Ru(acac)2 adsorbed on Al-terminated RuAl(100) precovered with 13.6 O per nm², 1.61 nm² cell, acac: acetylacetonate
functional: RPBE//rev-vdW-DF2
remark: the same calculation in rev-vdW-DF2 missed its lab check on clean surfaces; the surface itself rearranges; the layer rearranges into a lower form than its reference; an adsorbed state may be short-lived; the layer has a lower arrangement that the search missed; the search may have missed a lower arrangement of the layer; may include a further rebuilding of the surface; the clean surface was searched harder than the layer
E_ads − E_ads(clean surface), positive if weaker: 3.50 eV

Ga2O3 (amorphous), Ga atom (bonded to 4 O at 1.79 to 1.89 Å) (the lower in coupling of 2 such), defect-free, melt-quenched sample 6
functional: r²SCAN with semicore states
remark: such values missed their lab check; a learned potential made the glass
gallium-71 quadrupolar coupling C_Q: -20.7 MHz

ferroelectric orthorhombic hafnium(IV) oxide, complex of lanthanum on the hafnium site and fluorine on the oxygen site, charge +1, spin 1/2, on the O site with 3 Hf at a mean 2.10 Å, about C1 symmetry, nucleus: Hf with 7 O at 2.02 to 2.26 Å, 2.1 Å from the atom with the most spin
functional: PBEsol on HSE06 geometries
remark: a lower, rearranged state exists; the electron may be partly the host's own
Voronoi spin population of the atom: -0.008 electrons

non-crystalline In–Ga–Zn oxide with [In]:[Ga]:[Zn] = 4:1:1, O atom (bonded to 3 In and 1 Zn; 3.38 Å from the defect) at interstitial H (charge -1; as a hydroxyl; nearest metals In at 2.6 Å, In at 2.7 Å, In at 2.7 Å, In at 2.7 Å and In at 2.7 Å)
functional: LAK on r²SCAN geometries
remark: such values missed their lab check; a learned potential made the glass; the structure isn't a minimum in HSE06; it may ionize in a larger cell; metals trap two of the electrons, and in HSE06 such forms are almost never as stable as charge +1
C_Q(¹⁷O): -3.29 MHz

the gas-phase protolysis Sn(CH3)2I2 + HI → Sn(CH3)I3 + CH4
functional: r²SCAN-D4//ωB97X-D3(BJ)
remark: the same calculation in ωB97M-V missed its lab check on activation energies
298 K activation enthalpy for the singlet channel measured from the separated-reactant asymptote: 94.0 kJ mol⁻¹

two-layer PtSSe-on-GaS stack in AbbA CbA order, S-Pt-Se from the bottom within PtSSe, bottom-up stacking notation, uppercase anions, strained into a commensurate 1×1 cell
functional: HSE06-D3(BJ) on r²SCAN+rVV10 geometries
remark: not checked against measurements; sensitive to the layer spacing, which this method didn't relax
total energy relative to the AbbA BaC-stacked bilayer: -17.93 meV per unit cell

clean (100) surface of copper, F atom (bonded to 2 Cu of the surface) of adsorbed atomic F, areal coverage of 0.99 per square nanometer
functional: r²SCAN on r²SCAN+rVV10 geometries
F Bader charge (ground state): -0.71 e
Bader charge on core-ionised F, counting the hole's positive charge: -0.05 e
adsorbate Bader electron gain in the core-hole state (overstates charge transfer): 0.34

amorphous Ga-Zn oxide (Ga:Zn = 1:2), O atom (bonded to 1 Ga and 3 Zn; 3.93 Å from the defect) at interstitial H (charge -1; as a hydroxyl; nearest metals Zn at 2.4 Å, Zn at 2.5 Å, Ga at 2.6 Å, Zn at 2.7 Å and Ga at 3.2 Å)
functional: r2SCAN meta-GGA
remark: not checked against measurements; a learned potential made the glass; the structure isn't a minimum in HSE06; metals trap two of the electrons, and in HSE06 such forms are almost never as stable as charge +1; includes a lasting rearrangement of the glass; without the cell's charged background, about 0.2 eV higher per unit of positive charge; with the core hole its sign may differ
initial-state O 1s binding energy relative to the average for oxygen in the defect-free film: 0.12 eV
O 1s BE shift (initial state only, same atom, defective minus pristine): 0.08 eV

amorphous Ga-Zn mixed oxide with a molar Ga-to-Zn ratio of 2:1, hydroxyl's H at interstitial H (charge +1)
functional: HSE06 on r²SCAN geometries
remark: such values missed their lab check, which had only other elements; a learned potential made the glass; some sites include a lasting rearrangement of the glass
²H quadrupole coupling e²qQ/h (C_Q), average magnitude over 32 sites: 0.226 MHz
²H C_Q magnitude (min. of 32 sites): 0.105 MHz
max. absolute ²H QCC (C_Q, 32 sites): 0.295 MHz
1σ spread in the magnitude of C_Q(²H) across 32 sites: 0.050 MHz
mean magnitude of the nuclear quadrupole coupling constant C_Q of ²H over the 12 sites whose O is bonded to 2 Ga: 0.200 MHz
magnitude of the ²H NQCC C_Q, 10-site average for O–H groups bound through O to 1 Ga and 1 Zn: 0.248 MHz

CH3OH* → CH2OH* + H* on Mo(110) precovered with 1.8 CH2CHCHCH2/nm², 1.12 nm² surface supercell
functional: harmonic transition-state theory on rev-vdW-DF2
remark: this method missed its lab check on clean surfaces' barriers; the layer has a lower arrangement that the search missed
log10(k1/s⁻¹), forward step, T = 200 °C: 5.8
log10(k1/s⁻¹), forward step, T = 300 °C: 6.9
log10(k1/s⁻¹), forward step, T = 400 °C: 7.7
common logarithm of the rate constant of the back reaction in s⁻¹ per site, at 300 °C and unit coverages: -0.1

α-cristobalite SiO2(101) with a single-silanol density of 4.9 nm⁻², reaction Al-O-H* + AlMe3 → Al-O-AlMe2* + CH4 (next cycle's ligand exchange; following O-H* + AlMe3 → O-AlMe2* + CH4 and then O-AlMe2* + H2O → O-AlMe(OH)* + CH4 and then O-AlMe(OH)* + H2O → O-Al(OH)2* + CH4; the grafted Al is bonded to one O and one OH of the surface), 1.63 nm² surface cell
functional: r²SCAN+rVV10
remark: the reference surface relaxed to a lower form; the starting fragment isn't quite the equation's
calculated HOMO–LUMO gap of the thin slab before reaction (including surface states): 6.21 eV
calculated band gap of the thin slab at the transition state (surface states included): 4.98 eV
calculated post-reaction bandgap of the thin slab with surface states included and any volatile product desorbed: 5.46 eV

reaction Hf(CH3)2Cp2* + H* → Hf(CH3)Cp2* + CH4* on Si-terminated HfSi(210) (axes b < c < a)
functional: rev-vdW-DF2
remark: the saddle is only one stage's, and another may be higher; DFT didn't follow the whole path
dTS(Hf-C), breaking bond: 2.55 angstrom
TS C···H distance (bond formation): 1.48 angstrom
absolute value of the transition-state imaginary frequency, frozen slab: 1194 cm^-1
net adsorbate charge at the transition state from Bader analysis: 0.04 e
ZPE correction to the forward barrier: -0.04 eV

rhodium aluminide (space group Pm-3m), tantalum diffusion by exchange with a vacancy, replacing aluminum, with an aluminum-site vacancy as its partner
functional: RPBE on r²SCAN geometries
remark: the same calculation in r2SCAN missed its lab check; may not be converged with the cell's size
Q at fixed vacancy concentration: 2.93 eV

sapphire (aluminum(III) oxide), aluminum self-interstitial, net spin moment: 0 μB for charge +3, 1 μB for charge +2
functional: r2SCAN meta-GGA
remark: one charge is never the lowest (negative U); such energies were too low in their lab check
vertical optical ionization energy, electron to the conduction band, initial charge state +2: 4.14 eV
vertical photoluminescence energy for hole capture at charge +2: 3.01 eV

bixbyite In2O3 (space group Ia-3), Zr on In's site next to a vacancy of In, charge -1, spin 1/2, on the In site with 6 O at a mean 2.18 Å and the In site with 6 O at a mean 2.19 Å, about C1 symmetry, nucleus: In with 6 O at 2.10 to 2.27 Å, 2.22 Å from the atom with the most spin
functional: PBEsol on HSE06 geometries
remark: this charge is never the stable one; the sign means little, as η is near 1
CQ(¹¹⁵In): 154 MHz

non-crystalline In–Ga–Zn oxide with [In]:[Ga]:[Zn] = 2:1:3, O atom (bonded to 2 Ga and 2 Zn at 1.81 to 2.20 Å), defect-free, melt-quenched sample 4
functional: LAK on r²SCAN geometries
remark: such values missed their lab check; a learned potential made the glass
C_Q(¹⁷O): 3.53 MHz

Si vacancy with added 4 H near the interface of HfO2/SiO2 on Si0.75Ge0.25(001) strained to Si, distance into Si0.75Ge0.25 from interface 1: 3.1 Å (upper (001) face of Si0.75Ge0.25, SiO2 overlayer)
functional: r2SCAN meta-GGA
remark: one site in one model; this method missed its lab check
d(Si-H), q = 0: 1.475 angstrom
Si-H stretch harmonic vibrational frequency in the 0 charge state: 2267 cm^-1
anharmonic ν(Si-H), q = 0: 2199 cm^-1
harmonic ν̃(Si–D) for defect charge 0: 1631 cm^-1
anharmonic Si-D stretch wavenumber at charge state 0: 1596 cm^-1

bare p(2×2)-reconstructed Si0.5Ge0.5(100) surface with buckled dimers, one impact of a neutral 5 eV H atom, target at 0 K, bombarded at normal incidence, line of incidence 0.80 Å from Ge in the surface plane and 1.81 Å from Ge 1.5 Å beneath it, depth zero at the highest host atom, negative on the vacuum side
functional: r²SCAN molecular dynamics
remark: one trajectory, not a mean
PE gain (t = 10.4 fs): -1.27 eV
PE gain (t = 12.3 fs): -0.43 eV
PE gain (t = 18.4 fs): -0.96 eV
PE gain (t = 23.8 fs): -1.31 eV
PE gain (t = 31.4 fs): -1.00 eV
PE gain (t = 37.5 fs): 0.04 eV

Pca2₁ ZrO2 with 3.12% Al on cation sites and 1.56% H on anion sites, fully relaxed, single Zr31AlO63H SQS
functional: r²SCAN+rVV10
effective coordination number of aluminum: 5.8
average length of bonds to Al: 1.955 angstrom
effective coordination number of zirconium: 6.7
average length of bonds to Zr: 2.141 angstrom
effective coordination number of oxygen: 3.4
average length of bonds to O: 2.134 angstrom

ceria (ceric oxide) (space group Fm-3m), interstitial platinum atom
functional: r²SCAN with HSE06 band edges
remark: a lower state may be missing; an unsure finite-size correction
zero-phonon line energy E_ZPL for capture of a hole by the defect with charge +3: 1.82 eV
lattice reorganization energy λ (h⁺ capture, initial q = +3): 1.18 eV
mean energy of the phonons coupled to hole capture by a centre of charge +3: 36 meV
lower bound on the HR factor for hole capture at charge +3: 33.0
classical barrier for nonradiative hole capture in charge state +3: 0.09 eV
PL FWHM (300 K, hole capture, initial charge +3): 0.63 eV

elemental silicon, complex of a bismuth substitutional and a gold substitutional, charge +1, spin 3/2, about C3v symmetry, nucleus: Bi with 3 Si at 2.62 Å and 1 Au at 2.75 Å, part of the defect, 2.75 Å from the atom with the most spin
functional: DD-PBE0 on HSE06 geometries
remark: the ground state is unsure
Voronoi spin population of the atom: 0.193 electrons

perovskite-phase BaTiO3 with Zn occupying 1 of the Ba sites in 8 formula units, space group P4mm, zero stress, pseudocubic axes with a ≤ b ≤ c
functional: r²SCAN+rVV10
remark: not checked against measurements; includes local shifts around the defects
average polar displacement of Ti along a: 0.000 angstrom
avg. Ti polar shift ∥ b: 0.000 angstrom
mean Ti polar displacement along the c axis: 0.235 angstrom

aluminium nitride, interstitial oxygen atom, charge state +1, 1 unpaired electron
functional: HSE06 (partly with r²SCAN force constants) + T-matrix
remark: not checked against measurements; the defect's scattering is probably a little low; a charged defect's resonance can depend on the cell's size; leaves out scattering by the defect's spin or reorientation
lowest resonance frequency of phonon scattering from scattering phase shifts, sharp and broad resonances alike: 5.8 THz

the reaction SiHCl3* → SiHCl2* + Cl* on Si-terminated tetragonal MoSi2(112) precovered with 1.8 C6H6 per nm², 1.65 nm² cell
functional: harmonic transition-state theory on r²SCAN+rVV10//rev-vdW-DF2
remark: the same calculation in rev-vdW-DF2 missed its lab check on clean surfaces' barriers; an adsorbed state may be short-lived; a lower path may have been missed; the saddle is mainly another motion than the bond's breaking
common logarithm of the rate constant of the back reaction in s⁻¹ per site, at 300 °C and unit coverages: -0.8

gaseous Ir(iPr-amd)(C2H4), name: (N,N'-diisopropylacetamidinato)(ethylene)iridium
functional: G0W0@ωB97X-D3(BJ)//ωB97X-D3(BJ)
remark: not checked against measurements
binding energy of occupied level 7, counted from the highest, with levels of like energy grouped: 11.3 eV
binding energy of occupied level 8, counted from the highest, with levels of like energy grouped: 11.6 eV
binding energy of occupied level 9, counted from the highest, with levels of like energy grouped: 12.1 eV
binding energy of occupied level 10, counted from the highest, with levels of like energy grouped: 12.4 eV
binding energy of occupied level 11, counted from the highest, with levels of like energy grouped: 12.8 eV
binding energy of occupied level 12, counted from the highest, with levels of like energy grouped: 13.0 eV

gallium monoarsenide (space group F-43m), Ga-site Be at the Ga-core Frank partial dislocation of vacancy character, (111) stacking fault bounded by a 1/3⟨111⟩ partial running along ⟨110⟩, minimum-energy core found, linear defect density 1 per 16.0 Å
functional: HSE06 on r²SCAN geometries
remark: not checked against measurements
most stable charge state at the dislocation core with the Fermi level at mid-gap: -1 e
equilibrium charge state q in the bulk for EF = E_VBM + Eg/2: -1 e

initially bare 4H-SiC(11-20), after adsorbing 3.7 F per nm², reaction 1/2 F2(g) → F(surface), 1.07 nm² cell
functional: r²SCAN+rVV10
remark: this method missed its lab check on metals
integral reaction energy at this coverage, averaged from zero coverage: -4.77 eV
mean energy change of the reaction on going from 1.9 nm⁻² to this coverage: -4.75 eV

Ga7AlAs8 (space group F-43m), phosphorus on the aluminum site, ordered alloy
functional: DD-RSH-CAM
zero-phonon line for electron capture in charge state +2: 0.97 eV
relaxation energy for electron capture in charge state +2: 0.18 eV
avg. phonon energy (e⁻ capture at q = +2): 23 meV
lower bound on the HR factor for electron capture at charge +2: 7.9
classical electron capture barrier ΔEb (initial charge +2): 0.88 eV
peak emission energy Eem for electron capture at charge +2 (if radiative): 0.79 eV

the product complex of the gas-phase reaction Hf(CH3O)(MeCp)2(CH3) + Si(NH2)4 → Hf(CH3O)(MeCp)(CH3)(NH2) + Si(NH2)3(cyclo[C(CH3)CHCHCHCH]), singlet; second reactant: a molecular model of an amino group; surface modeled: silicon nitride
functional: r²SCAN-D4//ωB97X-D3(BJ)
remark: not checked against measurements
relative enthalpy at 298 K (vs. separated reactants): 54.8 kJ mol⁻¹

Si–Ge bond oxidation in SiH(OH)2-GeH3 (SiGe model cluster) by aqueous ClO⁻, 3 additional explicit water molecules, 1 M etchant, single-step oxidation, alternative to the lowest pathway found
functional: LC-ωPBE-D3(BJ)/SMD//B3LYP-D4
remark: this method missed its lab check; only the oxidant's O transfer was searched, and its Cl transfer may be much faster; ωB97M-V's barriers for Ge and SiGe are far above those from measured etch rates
ΔG‡ at 25 °C (maximum rise in G from the reactants or any prior minimum): 45.0 kJ mol⁻¹

reaction Rh(EtCp)(cod)* → Rh(EtCp)* + cod* on Rh(111) precovered with 10.2 H per nm², 1.57 nm² cell, cod: 1,5-cyclooctadiene
functional: optB88-vdW//rev-vdW-DF2
remark: the same calculation in rev-vdW-DF2 missed its lab check on clean surfaces' barriers; DFT didn't follow the whole path; the clean surface's value is doubtful
change in apparent activation energy relative to the clean surface, both measured from the gas phase: 0.10 eV

(111) CaTiO3/CaHfO3 perovskite SL, monoclinic Pc, 2:2 cation planes per period, zero-stress geometry
functional: DFT (PBEsol)
remark: not checked against measurements
ω_min of the optical phonons at Γ (40-atom cell, nonanalytic term excluded): 88 cm^-1
highest long-wavelength optical phonon frequency (40-atom cell, no longitudinal-transverse splitting): 811 cm^-1